Calculated properties

[r2SCAN+rVV10] C12H12N2O8S [P-1]: electrons per atom (filled shells, C 2p) = 2.6, band centre from the valence band top (filled shells, C 2p) = -5.21 eV, electrons per atom (filled shells, H 1s) = 0.6, band centre from the valence band top (filled shells, H 1s) = -6.50 eV, electrons per atom (filled shells, O 2p) = 4.8, band centre from the valence band top (filled shells, O 2p) = -3.01 eV